## Ru(0001) surface, no adsorbates or surface termination groups, reaction Ta(NMe2)5 → Ta(NMe2)4* + NMe2* (dissociative adsorption), 1.01 nm² supercell
RPBE//r²SCAN+rVV10 results
remark: not checked against measurements; other bonds change too
overall reaction energy, from the separated reactants to the product: 2.24 eV